When an O vacancy with added H near the interface of nitrided SiO2 on the polar faces of 4H-SiC (0.6 Å into the amorphous SiO2 from interface 2, the C face, (000-1), of 4H-SiC against nitrided SiO2) is calculated with HSE06 (remark: one site in one model; its depth differs with its charge), the net spin moment (charge state -1) is 0.00 μB, the length of the H atom's shortest bond, to Si (charge state -1) is 1.474 Å and the intrinsic atomic orbital (IAO) charge of the H atom (charge state -1) is -0.20 e.